Relaxed structures from a DFT study of Mo substituting for Si at the coincidence interface of tetragonal MoSi2(110) with Ta-terminated WC-type TaN(0001)

They can include metastable forms and reference structures, such as a clean host or a free molecule. Learned potentials proposed many of the starting structures, and made any amorphous part.

A slab (Mo25N27Si47Ta36), relaxed in r2SCAN with the first 30 atoms held:
135
Lattice="9.0347 0 0 4.4959 7.8367 0 0 0 35.28" pbc="T T F"
N 6.079 0.051 13.647
N 7.564 2.652 13.641
N 10.568 2.676 13.634
N 3.025 5.264 13.631
N 9.002 5.301 13.569
N 3.051 0.059 13.673
N 9.061 0.054 13.688
N 4.552 2.669 13.652
N 6.036 5.262 13.674
Ta 7.537 4.374 15.035
Ta 10.449 4.485 14.988
Ta 9.072 7.039 15.046
Ta 9.118 1.787 15.095
Ta 3.07 1.867 15.096
Ta 4.491 4.326 15.123
Ta 12.073 6.965 15.097
Ta 6.097 1.79 15.19
Ta 6.049 6.993 15.201
Si 8.618 5.545 17.257
Si 1.763 1.58 17.391
Si 4.114 2.877 17.381
Si 8.509 3.006 17.367
Si 4.082 5.661 17.393
Si 10.723 6.897 17.359
Mo 4.014 0.326 17.503
Mo 8.524 0.362 17.492
Mo 10.94 4.186 17.479
Mo 6.291 4.3 17.481
Si 6.278 1.62 17.712
Si 6.337 6.859 17.71
Mo 1.53 0.915 4.648
Ta 3.052 1.803 6.515
Ta 6.048 1.808 6.509
Ta 9.044 1.803 6.514
Ta 4.548 4.399 6.51
Ta 7.534 4.399 6.505
Ta 10.56 4.452 6.477
Ta 6.034 6.999 6.519
Ta 9.084 6.998 6.479
Ta 12.022 6.998 6.481
N 0.033 0.054 7.955
N 3.037 0.055 7.954
N 6.055 0.05 7.961
N 1.529 2.66 7.95
N 4.58 2.687 7.998
N 7.511 2.686 7.995
N 6.037 5.233 7.997
N 9.053 5.28 7.956
N 12.061 5.28 7.96
Ta 10.559 4.403 9.344
Ta 9.042 7.022 9.349
Ta 3.042 1.797 9.364
Ta 6.049 1.791 9.37
Ta 9.055 1.796 9.363
Ta 4.533 4.407 9.369
Ta 7.547 4.407 9.36
Ta 6.033 7.014 9.371
Ta 12.061 7.021 9.356
N 0.034 0.05 10.806
N 3.035 0.053 10.803
N 6.056 0.055 10.803
N 1.53 2.662 10.792
N 4.546 2.662 10.814
N 7.547 2.659 10.804
N 6.034 5.283 10.809
N 9.049 5.282 10.782
N 12.063 5.28 10.796
Ta 3.037 1.792 12.236
Ta 6.055 1.791 12.249
Ta 9.066 1.792 12.23
Ta 4.535 4.407 12.242
Ta 7.539 4.409 12.21
Ta 10.551 4.41 12.198
Ta 9.04 7.025 12.21
Ta 12.061 7.015 12.23
Ta 6.034 7.02 12.258
Si 0.653 0.996 19.724
Mo 2.922 2.289 19.721
Mo 7.447 2.317 19.729
Si 5.175 3.615 19.727
Si 9.711 3.608 19.682
Si 2.914 4.904 19.705
Si 7.436 4.913 19.718
Mo 5.152 6.218 19.743
Mo 9.691 6.207 19.695
Si 11.934 7.524 19.732
Si 5.152 0.977 19.791
Si 7.442 7.532 19.794
Mo 4.054 0.336 21.994
Mo 8.567 0.342 21.984
Si 1.8 1.658 21.994
Si 6.322 1.657 22.011
Si 4.031 2.949 21.994
Si 8.563 2.953 22.006
Mo 6.303 4.262 21.982
Mo 10.819 4.261 21.973
Si 4.043 5.569 22.017
Si 8.572 5.566 21.997
Si 6.278 6.864 22.014
Si 10.799 6.858 21.992
Mo 2.914 2.307 24.237
Mo 7.441 2.304 24.232
Mo 9.687 6.211 24.239
Si 0.661 0.993 24.271
Si 5.167 0.986 24.286
Si 5.181 3.611 24.259
Si 9.705 3.614 24.262
Si 2.901 4.907 24.268
Si 7.426 4.912 24.27
Mo 5.17 6.221 24.255
Si 7.429 7.529 24.269
Si 11.945 7.529 24.258
Mo 8.564 0.345 26.483
Mo 4.079 0.357 26.454
Si 6.315 1.652 26.515
Si 4.026 2.944 26.55
Si 8.561 2.953 26.52
Mo 6.301 4.253 26.483
Mo 10.821 4.261 26.496
Si 1.821 1.625 26.577
Si 4.065 5.582 26.552
Si 8.551 5.604 26.577
Si 6.3 6.875 26.59
Si 10.792 6.859 26.55
Mo 7.418 2.291 28.642
Si 5.159 0.982 28.719
Mo 2.896 2.314 28.719
Si 5.209 3.6 28.75
Si 2.899 4.906 28.736
Mo 5.177 6.226 28.71
Mo 9.684 6.193 28.719
Si 11.95 7.561 28.75
Si 0.606 1.01 28.784
Si 9.665 3.592 28.752
Si 7.413 4.856 28.784
